DFT results

| formula | symmetry | system | theory | result |
|---|---|---|---|---|
| Fe$_{3}$Ni$_{7}$Pt$_{2}$ | P$\bar{4}$m2 | Co at the Fe position (next to 8 Ni and 4 Pt), Co doping level: 16.7% | r2SCAN | cell parameter a 3.613 Å; cell length c 10.81 Å; relative change in volume per atom -0.317 % |
| CaPt3Al2 | P6/mmm | Sc substituting for Ca, 16.7% Sc | OFR2 | near-Fermi-level density of states (DOS, window half-width ≈ 0.4 eV) 0.316 states/eV per atom |
| Au$_{2}$BaCa$_{2}$ | Cmc2$_{1}$ | - | r2SCAN | cell parameter a 4.391 Å; b 14.82 Å; cell length c 9.747 Å |
| InLaPd(10$\bar{1}$0) surface | P$\bar{6}$2m | film 19.7 angstroms in thickness | r2SCAN | near-Fermi-level density of states (DOS, window half-width ≈ 0.2 eV) 0.754 states/eV per atom |